Calculated properties

With LAK on r²SCAN geometries, we obtain for an O atom (bonded to 2 Ga and 1 Zn; 3.11 Å from the defect) at an O vacancy holding one H (charge +1; as H on metal; the missing O was bonded to 2 In, 1 Ga and 1 Zn; nearest metals Ga at 1.8 Å, Zn at 2.0 Å, In at 2.5 Å, In at 3.1 Å and In at 3.7 Å) in low-density non-crystalline InGaZnO₄ (mass density 5.24 g/cm³) (remark: such values missed their lab check; a learned potential made the glass) a ¹⁷O quadrupolar coupling constant C_Q of 4.30 MHz.